Ca₄SiN₄ (space group P2₁/c, no. 14)
functional: DFT-r2SCAN
elastic constant (C46): 19.3 GPa